First-principles data

We ran r²SCAN molecular dynamics on the recoil ejection of NH from the surface of amorphous Si₂N₂O with 1.7 NH₂, 3.4 OH and 3.4 NH per 100 Å² (one run with NH recoiling as a unit at an initial 10.66 eV along the outward normal, bound to the surface by 2 N–Si bonds, its N starting 1.94 Å below the uppermost atom, 1.18 nm² supercell at 0 K) (remark: a learned potential made the glass) and found that its net spin moment inside the atomic spheres of the NH at 4.76 fs is 0.00 Bohr magnetons, its net spin moment inside the atomic spheres of the NH at 10.3 fs is 0.00 Bohr magnetons, its net spin moment inside the atomic spheres of the NH at 18.48 fs is 0.30 Bohr magnetons, its net spin moment inside the atomic spheres of the NH at 30.84 fs is 1.10 Bohr magnetons, its net spin moment inside the atomic spheres of the NH at 44.21 fs is 1.19 Bohr magnetons and its net spin moment inside the atomic spheres of the NH at 58.4 fs is 1.27 Bohr magnetons.